First-principles data

| Formula | System | Theory | Remark | Change in specific resistance relative to the clean grain boundary [fΩ m²] | Area-specific resistance [fΩ m²] | Average reflection probability R [%] | Ballistic Landauer conductance per unit area [×10¹⁵ S/m²] |
|---|---|---|---|---|---|---|---|
| B at the Σ7 (21-30)[0001] symmetric tilt grain boundary in hcp Ru | interstitial, 1.64 solute atoms per nm² | PBEsol + Landauer transport | the same calculation in r2SCAN missed its lab check on pure metals' clean boundaries; may not be converged | 0.045 | 0.624 | 47.7 | 0.7634 |
| bcc Mo Σ5 (310)[001] symmetrical tilt grain boundary containing W | dopant on Mo site, 6.37 dopant atoms/nm² | r2SCAN + Landauer transport | this method missed its lab check on pure metals' clean boundaries; the solute hardly binds there; the solute's site lies off the boundary plane; may not be converged | 0.033 | 0.701 | 46.3 | 0.6598 |
| Mg at the [11̄0]-tilt Σ11 (113) symmetric grain boundary in fcc Cu | dopant on Cu site, 1.18 dopant atoms/nm² | r2SCAN + Landauer transport | this method missed its lab check on pure metals' clean boundaries; may not be converged | 0.0071 | 0.0721 | 7.56 | 1.048 |
| interstitially H-doped Σ5 (310)[001] symmetric tilt GB in CsCl-type RuAl | segregant areal density 1.18 nm^-2 | PBEsol + Landauer transport | the same calculation in r2SCAN missed its lab check on pure metals' clean boundaries | -0.18 | 2.05 | 72.9 | 0.3556 |
| fluorine-containing Σ = 7 (321)[1̄11] symmetrical tilt boundary in face-centred cubic Rh | dopant on Rh site, 3.7 dopant atoms/nm² | r2SCAN + Landauer transport | this method missed its lab check on pure metals' clean boundaries; the solute changed the boundary's structure; may not be converged | 0.1 | 0.604 | 58.2 | 0.9645 |